DFT results

According to DFT-r2SCAN, Mn substituting for Co at the coincidence interface of Si-terminated CoSi2(111) with N-terminated wurtzite AlN(000-1) (energetically preferred site, 1.10 nm² of interface per solute atom, 9:13 surface cells matched at 13.9°, mismatch strain of 0.7% and 0.7% taken up by AlN) (remark: an idealized interface, with no sites tried inside the AlN) has a r_min(Mn–N) measured from the solute of 2.04 Å, a r_min(Mn–Si) measured from the solute of 2.42 Å, a q_Bader of the Mn solute of 0.58 e, a Hirshfeld magnetic moment of the Mn solute of 2.88 μB and a site volume of the Mn solute from Voronoi tessellation of 13.5 Å^3.
According to DFT-r2SCAN, Mn at the Ru(0001)/N-terminated WC-type TaN(0001) coincidence interface (energetically preferred site, 1.01 nm² of interface per solute atom, 16:13 surface cells matched at 13.9°, mismatch strain of 2.2% and 2.2% taken up by TaN) (remark: an idealized interface, with no sites tried inside the TaN) has a r_min(Mn–N) measured from the solute of 2.07 Å, a r_min(Mn–Ru) measured from the solute of 2.68 Å, a q_Bader of the Mn solute of 1.00 e, a Hirshfeld magnetic moment of the Mn solute of 3.68 μB and a site volume of the Mn solute from Voronoi tessellation of 12.7 Å^3.